DFT results

amorphous phase of In-Ga-Zn-O with 1:2:1 cation stoichiometry, O atom (bonded to 3 Ga; 3.51 Å from the defect) at interstitial H (charge -1; as a hydroxyl; nearest metals Ga at 2.4 Å, In at 2.5 Å, Ga at 3.0 Å, In at 3.3 Å and Ga at 3.3 Å) / HSE06 on r2SCAN geometries (remark: such values missed their lab check; a learned potential made the glass; metals trap two of the electrons, and in HSE06 such forms are almost never as stable as charge +1; includes a lasting rearrangement of the glass) / ¹⁷O quadrupolar coupling constant C_Q: 5.58 MHz
amorphous Hf2Si2O5N2 with one added Ru atom, averaged over the lowest-energy site in each cell / HSE06 on r2SCAN geometries (remark: not checked against measurements; a learned potential made the glass) / (4+/3+) CTL above the VBM: 0.47 eV / (3+/2+) CTL above the VBM: 1.14 eV / (2+/+) CTL above the VBM: 2.08 eV / (+/0) CTL above the VBM: 2.46 eV / (0/-) CTL above the VBM: 3.07 eV
amorphous InGaZnO4 of low density (5.24 g/cm³), Ga atom (bonded to 4 O; 2.89 Å from the defect) at an O vacancy holding one H (charge +1; as H on metal; the missing O was bonded to 1 In, 1 Ga and 1 Zn; nearest metals Zn at 1.9 Å, In at 2.2 Å, Zn at 2.7 Å, Ga at 2.9 Å and In at 3.2 Å) / r2SCAN (remark: such values missed their lab check; a learned potential made the glass) / nuclear quadrupole coupling constant C_Q of ⁷¹Ga: 26.6 MHz / quadrupole asymmetry parameter η: 0.53
AlNi (space group Pm-3m, #221), Ge in solid solution, chemical-potential range limited by precipitation of the pure elements or by vacancies forming spontaneously, without other compounds as competing phases / RPBE on r2SCAN geometries (remark: the same calculation in r2SCAN missed its lab check; this route is in doubt) / equilibrium activation energy for diffusion by the Ni vacancy mechanism, relative to its most stable site (Ni-rich limit): 5.85 eV / equilibrium activation energy Q for diffusion via Al vacancies in the Ni-rich limit, measured from its lowest-energy site: 2.34 eV / equilibrium activation energy Q for diffusion via Ni vacancies in the Al-rich limit, measured from its lowest-energy site: 2.73 eV / equilibrium activation energy for diffusion by the Al vacancy mechanism, relative to its most stable site (Al-rich limit): 3.39 eV
TiN(100) (clean surface), C atom (bonded to 2 H and 2 C; 2.9 Å above the adsorbate-free surface's top heavy atom) of intact adsorbed butanal, 0.86 nm⁻² coverage / r2SCAN ΔSCF on r2SCAN+rVV10 geometries (remark: not checked against measurements) / initial-state part of the C 1s shift (relative to C bonded to 2 H and 2 C in gaseous butanal, 1.52 and 1.52 Å from its heavy neighbours, after adding the adsorbate-free surface's work function): -0.40 eV
IrSi (space group Pnma), O migration by the interstitial mechanism, at the highest saddle for diffusion in three dimensions, O next to 1 Si and 1 Ir, host Si displaced off the lattice sites / r2SCAN / d_min(O-Si): 1.59 Å / d_min(O-Ir): 2.01 Å / off-centre distance of oxygen from the closest ideal silicon site (vacated): 0.86 Å / jump length λ of the oxygen atom: 1.38 Å
amorphous GaZnO_x (Ga/Zn = 5/1), Zn atom (bonded to 5 O; 2.39 Å from the defect) at interstitial H (charge -1; as a hydroxyl; nearest metals Zn at 2.4 Å, Ga at 2.4 Å, Ga at 2.9 Å, Ga at 3.1 Å and Ga at 3.6 Å) / r2SCAN (remark: not checked against measurements; a learned potential made the glass; metals trap two of the electrons, and in HSE06 such forms are almost never as stable as charge +1; includes a lasting rearrangement of the glass; without the cell's charged background, about 0.2 eV higher per unit of positive charge; with the core hole its sign may differ) / Zn 1s XPS binding energy shift (initial-state approximation) referenced to the mean of all Zn sites in the defect-free film: -0.65 eV / initial-state Zn 1s core-level shift (CLS) from the same atom's binding energy in the pristine structure: -0.20 eV
one Na atom on free-standing pristine monolayer MoS2 in the 1H phase, under 6% biaxial tension, at the saddle point for penetration through the sheet / r2SCAN+rVV10 / absolute out-of-plane displacement from the sheet mid-plane: 0.00 Å / Bader charge on the Na atom: 0.81 e / Hirshfeld magnetic moment of Na: 0.00 μB / net spin magnetization: 1 μB / shortest Na–S interatomic distance: 2.48 Å / shortest Na–Mo interatomic distance: 2.50 Å
rutile O2Sn (space group P4_2/mnm, #136), Si_Sn, ground-state structure at each charge state q / DD-r2SCAN (remark: the supercell may bias an open shell's anisotropy; not checked against measurements) / dE_f/dε_∥ ((001) biaxial strain, tension positive, charge state +1, E_F = E_VBM): 132 meV/% / dE^f/dε under [100] uniaxial tension, charge state +1, E_F = E_V: 26 meV/%
AlAs, C_Al, q = -1 / r2SCAN / C off-site displacement Δr: 0.00 Å
amorphous phase of In-Ga-Zn-O with 5:1:3 cation stoichiometry, O atom (bonded to 4 In; 3.46 Å from the defect) at interstitial H (charge -1; as a hydroxyl; nearest metals Zn at 2.4 Å, Zn at 2.4 Å, In at 2.7 Å, In at 2.7 Å and Ga at 2.7 Å) / HSE06 on r2SCAN geometries (remark: such values missed their lab check; a learned potential made the glass; it may ionize in a larger cell; metals trap two of the electrons, and in HSE06 such forms are almost never as stable as charge +1) / ¹⁷O quadrupolar coupling constant C_Q: 3.07 MHz
α-cristobalite SiO2(101) with single silanols (one OH per surface Si) at 4.9 per nm², reaction O-SiMe3* + SiH(NMe2)3 → O-SiH(NMe2)2* + SiMe3(NMe2) (inhibitor's displacement; following O-H* + SiMe3(NMe2) → O-SiMe3* + HNMe2; the grafted Si is bonded to one O of the surface), surface supercell of 1.63 nm² / RPBE//r2SCAN+rVV10 (remark: not checked against measurements) / adsorption energy prior to reaction, negative for binding: 0.46 eV / reaction energy from separated reactants to separated products: 0.24 eV / reaction energy at the most stable site found, from separated reactants to separated products: 0.02 eV / E(adsorbed products) − E(separated reactants), before desorption: 0.49 eV / ΔE_des of the gaseous product: -0.25 eV
bare Ir(111), W atom (in C4O4W; bonded to 4 C, and to 3 Ir of the surface) of the adsorbed product of the step W(CO)5* → W(CO)4* + CO* (earlier: W(CO)6 dissociates at its bond to CO), coverage 0.98 per nm² / PBEsol ΔSCF on r2SCAN+rVV10 geometries (remark: its lab check passed, but had no case like this; its calibration, in a metal, may not carry over; the product may have lower forms; less sure for a transition metal in a compound) / BE(W 4f7/2) relative to the Fermi edge with single-line experimental calibration: 30.94 eV
Ru (space group P6_3/mmc, #194), [0001] step on the (10-10) surface, (4-1-30) vicinal slab, no reconstruction, step height 1 layer, terrace width 9.4 Å, short first interlayer spacing on the terrace, lowest-energy step-edge termination (PBEsol), minimum coordination number 7 at Ru, mean for Ru sites of coordination number 8 within 3.15 Å / PBEsol / atomic shift from the bulk-truncated position perpendicular to the vicinal plane (positive toward the vacuum): -0.08 Å / average relative bond-length change Δd/d_bulk: -1.4 % / centre of gravity of the occupied d states referenced to the Fermi energy: -2.67 eV
bare W(110), reaction Mo(PhEt)2 → C16H19Mo* + H* (by C-H scission; Mo(PhEt)2 = bis(ethylbenzene)molybdenum) at a full inhibitor layer of ethanol (bound by EtOH → C2H5O* + ½ H2; 6.7 per nm²), 1.48 nm² cell / rev-vdW-DF2//r2SCAN+rVV10 (remark: not checked against measurements) / E(adsorbed products) − E(separated reactants): 1.10 eV
Cu2O (space group Pn-3m), Zn on Cu's site, charge +1, atom: Cu with 2 O at 1.83 Å, 2.9 Å from the defect / HSE06 ΔSCF on r2SCAN geometries (remark: such values missed their lab check, which had only other elements) / Cu 2p core-level shift (CLS) referenced to the ideal bulk crystal: 0.82 eV
hydrogen-terminated germanium (110) with one Ge-H bond per top-layer atom, etch step (*Ge)(*GeH)2GeH + HF(g) + NH3(g) → (*Ge)(*GeH)2GeF + H2(g) + NH3(g) (HF replacing H, with NH3 as the proton's relay), in-plane cell area of 1.36 nm² / r2SCAN+rVV10 (remark: not checked against measurements) / pre-reaction coadsorption energy of the two molecules (negative values indicate binding): -0.90 eV / reaction energy from separated reactants to separated products: -0.42 eV / reaction energy ΔE_r (free reactants to adsorbed products, desorption excluded): -0.74 eV / total desorption energy of the two gaseous products: 0.33 eV
Si(100)-(2×1), with one H on each dimer atom, etch step H(g) → H (on the site's own Si), with the surface's Ge-Si parted (the first reaction of H• near the Si-Si dimer bond of (*Ge)2(*SiH)SiH; Ge in place of two of the site's Si neighbours), 1.18 nm² cell / r2SCAN+rVV10 (remark: this method missed its lab check on barriers; another bond may react more easily; no saddle was found; semilocal DFT tends to lower or remove radicals' barriers) / activation barrier relative to the initial state: 0.00 eV
amorphous phase of In-Ga-Zn-O with 1:1:2 cation stoichiometry, Zn atom (bonded to 5 O at 2.01 to 2.40 Å), defect-free, melt-quenched sample 2 / r2SCAN (remark: such values missed their lab check; a learned potential made the glass) / ⁶⁷Zn C_Q: 6.7 MHz / quadrupole asymmetry parameter η: 0.71
nonpolar Pbcn phase of Hf0.5Zr0.5O2 with 12.5% cation-site Al and 6.25% anion-site F substitution, fully relaxed Hf14Zr14Al4O60F4 supercell, one special quasi-random structure / r2SCAN+rVV10 / cell volume normalised by the number of cation sites: 33.61 Å³
Ru2Si (space group Pnma, #62), V_Si / RPBE + transition-state theory with r2SCAN vibrations (remark: the same calculation in r2SCAN missed its lab check on diffusion in compounds; its lowest form is Ru vacancy plus Ru on Si's site) / log₁₀ of the defect's own diffusivity parallel to a (cm²/s, not multiplied by defect concentration) at 300 °C: -22.9
electron-induced loss of a singly charged oxygen cation from gas-phase GeOI2 leaving neutral GeI2 and 2 free electrons / PBE0-D3(BJ)//ωB97X-D3(BJ) (remark: not checked against measurements) / minimum energy thermochemically required for the reaction at 0 K: 17.24 eV
amorphous GaZnO_x (Ga/Zn = 1/1), Ga atom (bonded to 5 O at 1.85 to 1.97 Å), defect-free, melt-quenched sample 2 / HSE06 on r2SCAN geometries (remark: such values missed their lab check; a learned potential made the glass) / nuclear quadrupole coupling constant C_Q of ⁷¹Ga: 24.2 MHz
Na5Sn2 (space group R-3m, #166), r2SCAN-relaxed structure / r2SCAN + spin-orbit coupling / ρ₀λ product along a (constant mean free path approximation): 31.4 ×10⁻¹⁶ Ω m² / resistivity–mean free path product for transport along c, constant-λ approximation: 50.1 ×10⁻¹⁶ Ω m² / resistivity scaling figure of merit ρλ (constant-λ approximation, from orientation-averaged σ): 35.8 ×10⁻¹⁶ Ω m²